Calculated properties

- ZnMoTeO6 (space group P21212), neutral Zn vacancy, Zn-rich: r2SCAN+rVV10 formation energy E_f 6.79 eV
- AlTiN2 (space group P4/mmm), neutral Al vacancy, Al-rich: DFT (r2SCAN) formation energy E_f -0.83 eV
- L12 TiCo3 (space group Pm-3m, cubic), V_Co[0], Co-rich limit: DFT (r2SCAN) formation energy E_f 1.61 eV
- eta-AuSn4 (space group Ccce, orthorhombic), V_Au[0], Au-rich limit: DFT (r2SCAN) formation energy E_f 0.95 eV
- hexagonal Zr4C2BiP (space group P-6m2, hexagonal), V_Zr[0], zirconium-rich environment, 2h position, fractional coordinates 1/3, 2/3, 0.18: DFT (r2SCAN) formation energy E_f 3.69 eV
- SmH2 (space group Fm-3m), neutral H vacancy, H-rich: DFT (r2SCAN) formation energy E_f 1.57 eV
- Cu2MgSiS4 (space group Pmn21), neutral Cu vacancy, Cu-rich: DFT (r2SCAN) formation energy E_f 0.64 eV
- ZrOsP (space group P-62m), neutral Zr vacancy, Zr-rich: DFT (r2SCAN) formation energy E_f 2.89 eV
- tetragonal HfTiN2 (space group P4/mmm, tetragonal), V_N[0], 1b site (0, 0, 0.5), under N-rich conditions: DFT (r2SCAN) formation energy E_f 3.10 eV
- orthorhombic ZrMnSi2 (space group Immm, orthorhombic), V_Mn[0], Wyckoff position 4g (0, 0.25, 0), Mn-rich limit: DFT (r2SCAN) formation energy E_f 2.06 eV
- tetragonal Ni2W(CN)8 (space group I4/mcm, tetragonal), V_C[0], C-rich limit: DFT (r2SCAN) formation energy E_f 2.35 eV
- Cu10Sb3 (space group P63/m), neutral Sb vacancy, Sb-rich: DFT (r2SCAN) (remark: ends as Cu on Sb's site beside a vacancy of Cu) formation energy E_f -0.03 eV
- monoclinic SbAsO4 (space group P21/m, monoclinic), V_O[0], Wyck. 4f, frac. coords [0.18, 0.56, 0.22], O-rich regime: r2SCAN+rVV10 formation energy E_f 1.85 eV
- GaAlN2 (space group I-42d), neutral Al vacancy, Al-rich: DFT (r2SCAN) formation energy E_f 9.42 eV
- monoclinic MgSiAsP (space group Cc, monoclinic), V_Mg[0], Mg-rich limit: DFT (r2SCAN) formation energy E_f 3.95 eV
- Ruddlesden–Popper BaLa2In2O7, V_La[0], La-rich limit: DFT (r2SCAN) formation energy E_f 11.85 eV